First-principles data

Q: What does PBE0-D3(BJ)//ωB97X-D3(BJ) give for the gas-phase dissociative electron attachment e⁻ + GaH(NMe2) → GaH⁻ + NMe2 (remark: not checked against measurements)?
A: The thermochemical threshold Eth(0 K) is 1.42 eV.

Task: estimate the B2GP-PLYP-D3(BJ)//ωB97X-D3(BJ) result for electron-impact dissociative attachment of MnI(CO)₅ gas forming Mn(CO)₅ and I⁻ (remark: not checked against measurements).
Answer: thermochemical threshold Eth(0 K) -1.15 eV